{"formula": "cubic vanadium nitride", "sg": "#225", "case": "fully relaxed (111)[11-2] shear deformation", "xc": "DFT-r2SCAN", "remark": "in r2SCAN the structure is unstable, or nearly so, even before it's strained", "true shear stress at a shear strain of 42% [GPa]": 48.9, "true shear stress at a shear strain of 45.5% [GPa]": 50.4, "true shear stress at a shear strain of 49% [GPa]": 51.5, "true shear stress at a shear strain of 52.5% [GPa]": 51.3, "true shear stress at a shear strain of 56% [GPa]": 50.5, "true shear stress at a shear strain of 59.5% [GPa]": 48.9}
{"formula": "Hf", "sg": "P63/mmc", "case": "in shear on (10-10) along [-12-10], other stresses relaxed", "xc": "RPBE", "true shear stress at a shear strain of 1.4% [GPa]": 0.79, "true shear stress at a shear strain of 3.5% [GPa]": 1.91, "true shear stress at a shear strain of 7% [GPa]": 3.50, "true shear stress at a shear strain of 8.8% [GPa]": 4.05, "true shear stress at a shear strain of 10.5% [GPa]": 4.28, "true shear stress at a shear strain of 11.4% [GPa]": 4.22}
{"formula": "cubic cobalt aluminide", "sg": "#221", "case": "fully relaxed (110)[001] shear deformation", "xc": "DFT-r2SCAN", "remark": "run without spin, though a magnetic state lies lower at the highest stress", "true shear stress at a shear strain of 21% [GPa]": 24.5, "true shear stress at a shear strain of 24.5% [GPa]": 25.7, "true shear stress at a shear strain of 28% [GPa]": 26.2, "true shear stress at a shear strain of 31.5% [GPa]": 25.8, "true shear stress at a shear strain of 35% [GPa]": 24.9}
{"formula": "hexagonal cobalt", "sg": "#194", "case": "fully relaxed (10-10)[0001] shear deformation", "xc": "DFT-r2SCAN", "true shear stress at a shear strain of 1.4% [GPa]": 0.92, "true shear stress at a shear strain of 3.5% [GPa]": 2.16, "true shear stress at a shear strain of 5.2% [GPa]": 3.01, "true shear stress at a shear strain of 6.1% [GPa]": 3.36, "true shear stress at a shear strain of 7% [GPa]": 3.67, "true shear stress at a shear strain of 7.9% [GPa]": 3.86}
{"formula": "tetragonal tin", "sg": "#141", "case": "tI4 white-tin structure, shear on (010) along [100], others relaxed", "xc": "DFT-PBEsol", "remark": "the structure may change to another form before the highest stress", "true shear stress at a shear strain of 15.8% [GPa]": 1.97, "true shear stress at a shear strain of 17.5% [GPa]": 1.86}
{"formula": "BP", "sg": "F-43m", "case": "in shear on (111) along [11-2], other stresses relaxed", "xc": "DFT-PBEsol", "true shear stress at a shear strain of 42% [GPa]": 25.5, "true shear stress at a shear strain of 45.5% [GPa]": 26.1, "true shear stress at a shear strain of 49% [GPa]": 26.2, "true shear stress at a shear strain of 50.7% [GPa]": 26.0, "true shear stress at a shear strain of 52.5% [GPa]": 21.7}
{"formula": "hexagonal CoSn", "sg": "#191", "case": "CoSn-type phase, under pure shear stress on (0001) along [-12-10]", "xc": "DFT-r2SCAN", "remark": "run without spin, though a magnetic state lies lower at the highest stress", "true shear stress at a shear strain of 1.4% [GPa]": 1.12, "true shear stress at a shear strain of 3.5% [GPa]": 2.79, "true shear stress at a shear strain of 7% [GPa]": 5.43, "true shear stress at a shear strain of 10.5% [GPa]": 7.80, "true shear stress at a shear strain of 14% [GPa]": 9.74, "true shear stress at a shear strain of 17.5% [GPa]": 11.2}
{"formula": "tetragonal titanium aluminide", "sg": "#123", "case": "CuAu-type (L1₀), relaxed shear in the (001)[110] slip system", "xc": "RPBE", "remark": "past the first instability in r2SCAN", "true shear stress at a shear strain of 21% [GPa]": 15.1, "true shear stress at a shear strain of 24.5% [GPa]": 15.3, "true shear stress at a shear strain of 28% [GPa]": 14.8}
{"formula": "orthorhombic disilicon dinitride oxide", "sg": "#36", "case": "sinoite-type, c < b < a setting, (001)[010] shear, all other stress components relaxed", "xc": "DFT-PBEsol", "true shear stress at a shear strain of 1.4% [GPa]": 1.85, "true shear stress at a shear strain of 3.5% [GPa]": 4.59, "true shear stress at a shear strain of 7% [GPa]": 8.98, "true shear stress at a shear strain of 10.5% [GPa]": 13.0, "true shear stress at a shear strain of 14% [GPa]": 16.6, "true shear stress at a shear strain of 17.5% [GPa]": 19.4}
{"formula": "SiC", "sg": "F-43m", "case": "in shear on (001) along [100], other stresses relaxed", "xc": "DFT-PBEsol", "true shear stress at a shear strain of 21% [GPa]": 44.3, "true shear stress at a shear strain of 24.5% [GPa]": 49.0, "true shear stress at a shear strain of 28% [GPa]": 53.0, "true shear stress at a shear strain of 31.5% [GPa]": 56.3, "true shear stress at a shear strain of 35% [GPa]": 59.4, "true shear stress at a shear strain of 35.9% [GPa]": 60.0}
{"formula": "rhombohedral platinum cobalt oxide", "sg": "#166", "case": "delafossite structure, in shear on (0001) along [01-10], other stresses relaxed", "xc": "DFT-r2SCAN", "true shear stress at a shear strain of 1.4% [GPa]": 1.18, "true shear stress at a shear strain of 3.5% [GPa]": 2.99, "true shear stress at a shear strain of 7% [GPa]": 6.03, "true shear stress at a shear strain of 10.5% [GPa]": 9.18, "true shear stress at a shear strain of 14% [GPa]": 12.5, "true shear stress at a shear strain of 17.5% [GPa]": 15.9}